At the r²SCAN level, CaRhGe2 in Cmcm shows an avg. Bader charge (Ca) of 1.38 e, an avg. Bader charge (Rh) of -0.94 e and an avg. Bader charge (Ge) of -0.22 e. At the r²SCAN level, Co2Ni9Ir in P4/mmm shows an avg. Bader charge (Co) of 0.23 e, an avg. Bader charge (Ni) of 0.01 e and an avg. Bader charge (Ir) of -0.55 e.